Simulation summary

According to DFT-r2SCAN, Pt4Sn12Bi (Im-3) has a DOS at EF of 0.59 per eV per atom.
According to DFT-r2SCAN, Sr6PdAg5 (Cmmm) has a DOS at EF of 0.72 per eV per atom.
According to DFT-r2SCAN, Pd2PtZn9 (P-1) has a DOS at EF of 0.21 per eV per atom.
At the DFT-r2SCAN level, CaMgPuN3 (P21/m) shows a DOS at EF of 0.17 per eV per atom.
According to DFT-r2SCAN, Y2AgAl (Fm-3m) has a DOS at EF of 0.58 per eV per atom.
At the DFT-r2SCAN level, Y13In2 (P-1) shows a DOS at EF of 0.81 per eV per atom.
According to DFT-r2SCAN, LaMg4Ni2 (P42/mnm) has a DOS at EF of 0.50 per eV per atom.
At the DFT-r2SCAN level, La2Au3Ga (Imm2) shows a DOS at EF of 0.71 per eV per atom.
At the DFT-r2SCAN level, YNi2Pt3 (P6/mmm) shows a DOS at EF of 0.83 per eV per atom.
According to DFT-r2SCAN, Fe6GaAl5 (Cmmm) has a DOS at EF of 0.22 per eV per atom.
At the DFT-r2SCAN level, VNi4Al5 (P4/mmm) shows a DOS at EF of 0.36 per eV per atom.
At the DFT-r2SCAN level, YScCuGa (F-43m) shows a DOS at EF of 0.58 per eV per atom.
At the DFT-r2SCAN level, Ag6In3Ga2 (P-1) shows a DOS at EF of 0.27 per eV per atom.
According to DFT-r2SCAN, Nb2W3Mo4 (P-3m1) has a DOS at EF of 0.43 per eV per atom.
According to DFT-r2SCAN, Y4InSnN2 (P-6m2) has a DOS at EF of 0.43 per eV per atom.
According to DFT-r2SCAN, InCr2S4 (Fd-3m) has a DOS at EF of 0.31 per eV per atom.
According to DFT-r2SCAN, Ba4Bi3O11 (Amm2) has a DOS at EF of 0.15 per eV per atom.
According to DFT-r2SCAN, Sc4IrGe8 (Pmm2) has a DOS at EF of 0.36 per eV per atom.
At the DFT-r2SCAN level, CaYRu4 (F-43m) shows a DOS at EF of 0.92 per eV per atom.
According to DFT-r2SCAN, Y3NiHg2In3 (P-62m) has a DOS at EF of 0.41 per eV per atom.
According to DFT-r2SCAN, Zr2Ni14Si3 (R-3m) has a DOS at EF of 0.72 per eV per atom.
At the DFT-r2SCAN level, Eu(SO4)Cl (P21/c) shows a DOS at EF of 0.43 per eV per atom.
According to r2SCAN+rVV10, La4SnSbS2 (P2/m) has a DOS at EF of 0.34 per eV per atom.
At the DFT-r2SCAN level, HfZnGe (P4/nmm) shows a DOS at EF of 0.40 per eV per atom.
According to DFT-r2SCAN, Zr2Rh2Cu2InAl (P-4m2) has a DOS at EF of 0.64 per eV per atom.
At the DFT-r2SCAN level, TiFeCoGe (F-43m) shows a DOS at EF of 0.27 per eV per atom.
At the r2SCAN+rVV10 level, Y6SbAs3Se2 (C2/m) shows a DOS at EF of 0.29 per eV per atom.
According to DFT-r2SCAN, Pt3Al2 (I4/mmm) has a DOS at EF of 0.32 per eV per atom.
At the DFT-r2SCAN level, PdAu3In (Cmcm) shows a DOS at EF of 0.27 per eV per atom.
According to DFT-r2SCAN, Ba4Ga5 (P63/mmc) has a DOS at EF of 0.49 per eV per atom.
According to DFT-r2SCAN, Y6CTe3S2 (C2/m) has a DOS at EF of 0.40 per eV per atom.
At the DFT-r2SCAN level, BiCu6S6 (Cm) shows a DOS at EF of 0.58 per eV per atom.